According to r²SCAN, a neutral V(Cu) center (site 3 of 3) in Ni₂Cu₅Al (Pbam) (32-atom cell, μi = μi(pure element)) has an E_f of 1.28 eV.

At the PET-OMat-S (machine-learned potential) level, a Ca(Zn) center in hexagonal zinc selenide (1 out of 24) shows a substitutional energy of -1.66 eV.

According to BLYP, wurtzite cadmium oxide (remark: doubtful: it includes the strain energy of another functional's geometry) has a formation energy of -1.08 eV atom⁻¹. Measurements on CdO (fcc, Fm-3m) find a formation enthalpy of -258.2 kJ/mol, or -1.338 eV/atom (298 K).

At the evGW@r²SCAN level, Bi2SnO5 (Cmc21) shows an optical absorption threshold at 10 per micron of 4.523 eV, a 589 nm reflectivity of 13.95 %, a refractive index at 589 nm of 2.192, an optical constant k at λ = 589 nm of 0.000, a refractive index at 193 nm of 2.456 and an optical constant k at λ = 193 nm of 1.174.

At the r²SCAN level, the (112̄0) facet of Pt₂Ni₃Sn₄ (P3m1) (4.2 Å slab) shows a workfunction of 4.57 eV.

At the GGA-PBEsol level, the (001) facet of Tl₆SePo₂ (C2/m) (8.2 Å slab) shows an electron affinity χ of 4.12 eV.

At the HSE level, RbCl2F (P4/mmm) shows a mean atomic volume of 27.9 Å³ per atom.

At the SevenNet-0 (machine-learned potential) level, ordered Ba₀.₇₅Ca₀.₂₅O (Pm3̄m) shows a compression modulus of 70 GPa.